DFT results

HSE03 run on AuAg4Al intermetallic (Cmmm) finished: calculated band-gap energy = 0.00 eV
DFT (PBEsol) run on NaCd4As3 (sodium cadmium arsenide) (R-3m), (11-20) surface plane, 8.9 Å thick finished: work function = 4.41 eV
DFT-LDA run on GeSi4C2 (Cm), neutral silicon vacancy (V_Si) (site 7 of 8), periodic cell with 42 atoms finished: density of electronic states g(E) within roughly 0.4 eV on either side of the Fermi level = 0.166 states/eV per atom
optB86b-vdW+U run on Na2CuAs (sodium copper arsenide) (Cmcm), neutral copper vacancy (V_Cu), periodic cell with 32 atoms (remark: doubtful) finished: total magnetization of the cell = 0.260 μB, largest atomic spin magnetic moment = 0.039 μB
r2SCAN meta-GGA run on CoAu3Ni3 intermetallic (Imm2) finished: density of electronic states g(E) within roughly 0.4 eV on either side of the Fermi level = 0.943 states/eV per atom, DOS spin polarization near E_F = -63.54 %, largest atomic spin magnetic moment = 2.009 μB
r2SCAN+D3(BJ) run on Rh2Cu (P-3m1), neutral Cu-on-Rh antisite, 27-atom cell, Rh-rich finished: E_f = 0.01 eV
DFT (PBEsol) run on scandium vanadate (Cmcm), niobium incorporated on the vanadium sublattice (Nb_V), substituted fraction x = 1/6 finished: ΔE_sub = -0.41 eV
EAM (force field) run on Pd3Au4 (Immm) finished: lowest Γ-point phonon frequency excluding acoustic modes (imaginary reported as negative) = 36.44 cm⁻¹
SevenNet-l3i5 (machine-learned potential) run on V3CrPt12 (Im-3m) finished: formation enthalpy = -0.42 eV atom⁻¹
r2SCAN meta-GGA run on SrZn3Ga intermetallic (I4mm) finished: density of electronic states g(E) within roughly 0.4 eV on either side of the Fermi level = 0.411 states/eV per atom
DFT-LDA run on RbPt2S3 (rubidium platinum sulfide) (R-3m) (remark: doubtful: it includes the strain energy of another functional's geometry) finished: formation enthalpy = -0.78 eV atom⁻¹
mBEEF run on Li6AsSb (P-6m2) finished: hole conductivity effective mass (directional harmonic mean) = 0.446 m_0